Computed values

compound	space group	case	method	remark	result
Rb4K2Fe2O5	Cm	In incorporated on the Fe sublattice (site 1 of 2), substituted fraction x = 1/4	GGA-PBEsol	-	total spin moment per cell 5 μB; maximum spin magnetic moment on a single atom 3.278 μB
Ga3Al5As7Sb	Cm	neutral Al on the As site (site 6 of 7), 32-atom supercell	r²SCAN+D3(BJ)	doubtful: the moment doesn't fit the electron count, so bands are partly filled on this k-mesh	total spin moment per cell 1.083 μB; maximum spin magnetic moment on a single atom 0.169 μB
K2NaInBr4	P2/m	Pb substituting for Na, 1 in 4	GGA-PBEsol	-	total spin moment per cell 1 μB; maximum spin magnetic moment on a single atom 0.350 μB
Cs4HgP2	R-3m	neutral P on the Hg site, 28-atom supercell	r²SCAN	-	total spin moment per cell 1 μB; maximum spin magnetic moment on a single atom 0.180 μB
Ca2VO3	Immm	neutral vanadium on the Ca site, 36-atom supercell	r²SCAN+D3(BJ)	-	total spin moment per cell 3 μB; maximum spin magnetic moment on a single atom 2.346 μB
In5AlP6	C2	neutral P interstitial, 36-atom cell	r²SCAN	-	total spin moment per cell 1 μB; maximum spin magnetic moment on a single atom 0.259 μB
Ba3NiSb2O9	P-3m1	Bi incorporated on the Sb sublattice, substituted fraction x = 1/4	r²SCAN	-	total spin moment per cell 2 μB; maximum spin magnetic moment on a single atom 1.707 μB
ZrP2O6F2	P-3	neutral F vacancy, 33-atom supercell	HSE06+D3(BJ)	doubtful	total spin moment per cell 1 μB
InAl2B3N6	Cm	neutral N vacancy (site 1 of 6), 36-atom supercell	MGGAC	-	total spin moment per cell 1 μB; maximum spin magnetic moment on a single atom 0.175 μB
Na5HCl4	I4/mmm	neutral interstitial F, 30-atom supercell	GGA-PBEsol	-	total spin moment per cell 1 μB; maximum spin magnetic moment on a single atom 0.240 μB
Sr2ZrSnO6	P21/c	Bi incorporated on the Sn sublattice, substituted fraction x = 1/4	GGA-PBEsol	doubtful	total spin moment per cell 0.109 μB; maximum spin magnetic moment on a single atom 0.018 μB
InNbO4	P2/c	Na substituting for In, 1 in 4	r²SCAN	doubtful	total spin moment per cell 2 μB
HfTiO4	P-421m	Cl substituting for O (next to 2 Hf and 1 Ti), 1 in 16	r²SCAN	-	total spin moment per cell 1 μB; maximum spin magnetic moment on a single atom 0.422 μB
Cu3PS4	Pmn21	Fe substituting for P, 1 in 4	GGA-PBEsol	-	total spin moment per cell 3 μB; maximum spin magnetic moment on a single atom 2.419 μB
CaGa4O7	C2/c	W incorporated on the Ga sublattice (site 2 of 2), substituted fraction x = 1/8	GGA-PBEsol	-	total spin moment per cell 1 μB; maximum spin magnetic moment on a single atom 0.406 μB
zinc-blende beryllium sulfide	F-43m	Bi incorporated on the S sublattice, substituted fraction x = 1/27	r²SCAN	-	total spin moment per cell 1 μB; maximum spin magnetic moment on a single atom 0.184 μB
IOF3	P212121	Sn substituting for I, 12.5% Sn	rVV10	-	total spin moment per cell 1 μB; maximum spin magnetic moment on a single atom 0.202 μB
Zn3V2O8	Cmce	Cu substituting for V, 1 in 4	r²SCAN+rVV10	-	total spin moment per cell 4 μB; maximum spin magnetic moment on a single atom 1.039 μB
arsenic dioxide	-	Br incorporated on the O sublattice (site 1 of 3) in a sheet, substituted fraction x = 1/16	LAK	-	total spin moment per cell 1 μB; maximum spin magnetic moment on a single atom 0.411 μB
MgAuF5	P-1	Fe incorporated on the Mg sublattice, substituted fraction x = 1/4	r²SCAN+rVV10	-	total spin moment per cell 4 μB; maximum spin magnetic moment on a single atom 4.072 μB
In8PAs3Sb4	Pm	neutral Sb vacancy (site 4 of 4), 32-atom supercell	HSE	doubtful	total spin moment per cell 0.000 μB; maximum spin magnetic moment on a single atom 0.000 μB
SrCoGe2	R-3m	neutral Co vacancy, 32-atom cell	GGA-PBEsol	doubtful	total spin moment per cell 2.122 μB
sinoite (disilicon dinitride oxide)	-	Nb incorporated on the Si sublattice, substituted fraction x = 1/16	WC	-	total spin moment per cell 1 μB
MgVO3	Cmcm	Bi substituting for V, 1 in 8	DFT-LDA	-	total spin moment per cell 6 μB; maximum spin magnetic moment on a single atom 1.008 μB
InGa3Al2N6	C2	Si substituting for N (site 1 of 3), 1 in 18	GGA-PBEsol	-	total spin moment per cell 1 μB; maximum spin magnetic moment on a single atom 0.194 μB
CaPdF4	I4/mcm	Bi incorporated on the Ca sublattice, substituted fraction x = 1/4	GGA-PBEsol	-	total spin moment per cell 0.995 μB; maximum spin magnetic moment on a single atom 0.200 μB
AgCu2PSe4	I-42m	Co incorporated on the Cu sublattice, substituted fraction x = 1/8	rSCAN	-	total spin moment per cell 2.074 μB; maximum spin magnetic moment on a single atom 2.019 μB
KTaO3	Pm-3m	Co substituting for Ta, 1 in 8	r²SCAN	doubtful: the moment doesn't fit the electron count, so bands are partly filled on this k-mesh	total spin moment per cell 3.111 μB; maximum spin magnetic moment on a single atom 1.970 μB
pyrochlore gadolinium zirconate	-	Cl incorporated on the O sublattice (next to 4 Gd), substituted fraction x = 1/28	GGA-PBEsol	-	total spin moment per cell 55 μB; maximum spin magnetic moment on a single atom 6.800 μB
HfGe2SiO8	Pm	neutral Ge vacancy (site 1 of 2), 48-atom supercell	r²SCAN+D3(BJ)	-	total spin moment per cell 3.991 μB; maximum spin magnetic moment on a single atom 0.705 μB
CdZn3Sn2O8	R-3m	neutral Zn on the Sn site, 28-atom supercell	vdW-DF-cx	doubtful: a missing or small moment may come from starting with too little spin, or none	total spin moment per cell 0.000 μB; maximum spin magnetic moment on a single atom 0.000 μB
B-type Sc2O3	C2/m	Na substituting for Sc (site 3 of 3), 1 in 12	GGA-PBEsol	-	total spin moment per cell 1.967 μB; maximum spin magnetic moment on a single atom 0.433 μB